DFT results

Al2AsSb in Pmn21 by PET-OMat-S (machine-learned potential) -> bulk modulus 57 GPa
SiO2 (silicon(IV) oxide) in P1, neutral interstitial fluorine atom, 24 atoms per supercell by PBE0@PBE -> calculated widest gap near the Fermi level 4.175 eV, calculated gap between filled and empty levels 3.998 eV, net spin moment of the cell 1 μB, largest spin moment on one atom 0.472 μB [experiment: undoped SiO2 (amorphous): band gap = 8.9 eV (approximate)]
lithium silver chloride (LiAgCl2) in R-3m, (11-20) facet, 7.4 Å thick by PBE0@PBE -> ionization potential 7.44 eV
CsCl-type AlPt(110), 6.6 Å thick by DFT-LDA -> density of states within about 0.2 eV of the Fermi level 0.374 states/eV per atom
Bi2Sb2Se3Te3(010) in C2/m, 4.2 Å thick by DFT-LDA -> calculated smallest direct gap 1.236 eV
intermetallic NiAgIn3 in P3m1 by MACE-MPA-0 (machine-learned potential) -> elastic constant C44 25.45 GPa, Poisson's ratio (Hill average) 0.349, longitudinal speed of sound in a polycrystal 3.548 km/s, transverse speed of sound in a polycrystal 1.709 km/s, elastic Debye temperature 208.5 K
SnSiGe2 in P-4m2 by DFT-LDA -> bulk modulus 69 GPa
intermetallic Be3Mg in P-6m2 by DFT (PBEsol) -> lattice constant a 2.621 Å, lattice constant c 7.736 Å, density 1.853 g/cm³, mean distance to the nearest neighbour 2.339 Å, mean distance from Mg to its 12 nearest neighbours 2.649 Å
tin germanide (SnGe15) in P3m1, antimony substituting for germanium (site 5 of 15), on 1 of 45 sublattice sites by r2SCAN meta-GGA -> substitution energy 0.81 eV
B1 hafnium(III) nitride(001), 9.0 Å thick by DFT-LDA -> work function 2.60 eV [experiment: HfN (Fm-3m): work function = 3.7 eV]
bismuth gallium oxide (BiGaO3) in R32 by SevenNet-0 (machine-learned potential) -> volume 13.3 Å³ per atom
HfNCl in Pmmn by GLLB-SC (remark: doubtful) -> mean electron mass 0.69 electron masses
cobalt platinum silicide (CoPtSi2) in Pmc21 by DFT (PBEsol) -> energy of formation -0.72 eV per atom
palladium nickel silicide (PdNiSi2) in Pmn21, (010) facet, 21.5 Å thick by DFT (PBEsol) -> calculated band gap 0.00 eV
Ta2Nb4C3 in Cm, neutral Ta vacancy (site 2 of 2), 27-atom cell by DFT-LDA -> mean outward shift of the defect site's first shell of neighbours 0.087 Å, largest shift of a host atom 0.091 Å
GeSiTi(001) in P2/c, 12.0 Å thick by r2SCAN meta-GGA -> surface energy 1.70 J/m²